* H-passivated GaN(0001̄), neutral S atom on N's site, H on 3 of every 4 surface atoms, 1.05 nm² slab cell: r2SCAN+rVV10 (remark: its electronic state is in doubt; the polar slab has an unscreened field) mean bond length of S to its host neighbors at a threefold site in the outermost layer 2.30 Å, mean length of the S atom's bonds to the host in the fifth atomic layer 2.28 Å